Computed values

| crystal | case | method | remark | ionisation energy (face near the dopants) [eV] | ionisation energy (far face) [eV] | electron affinity (face near the dopants) [eV] | electron affinity (far face) [eV] | computed band gap (counting any surface states) [eV] |
|---|---|---|---|---|---|---|---|---|
| unsupported (-111) nanosheet comprising 6 cationic layers of m-Hf0.5Zr0.5O2 (P21/c) | Hf/Zr alternating planes, non-passivated, 1 Ba_Hf and 1 V_O in each 44 Å² cell, dopants placed in the outermost cation layer | r2SCAN+rVV10 | not checked against measurements; the k-mesh can miss a band edge | 4.99 | 6.84 | 1.06 | 2.90 | 3.94 |